Calculated properties

## trigonal Mg2S3Zn (P-3m1, no. 164)
PBEsol results
static dielectric constant κ: 23.4

## In3GaSb4 (P-43m)
PBE results
polycrystalline shear modulus in the Voigt-Reuss-Hill approximation: 20.03 GPa
isotropic Young's modulus in the Voigt–Reuss–Hill (VRH) scheme: 51.19 GPa
C11: 56.92 GPa
C12: 29.07 GPa
C44: 25.56 GPa
Poisson's ratio (Hill): 0.278

## trigonal CdMg3S4 (P3m1, no. 156)
WC results
theoretical smallest direct gap: 2.033 eV

## orthorhombic GeO8Si2Sn (Pmmm, no. 47), uniaxial ε_[010] = +1.5%, ε⊥ = 0
rigid-ion Morse (force field) results
strain energy per atom: 3.027 meV/atom
uniaxial stress (tension positive): 6.666 GPa

## 2H-S2V, constrained to the TaS2 lattice
LDA results
magnetic moment: 0.20 μ_B/atom

## In2AlN3 (Cmc21)
PBEsol results
cell volume per atom: 13.6 Å³/atom

## Ge2Sb2S5, sheet
HSE06 results
VBM depth below vacuum: 5.76 eV

## monoclinic AlGaO3
r2SCAN+D3(BJ)-ATM results
remark: without LO-TO splitting
highest Γ-point phonon frequency: 812 cm⁻¹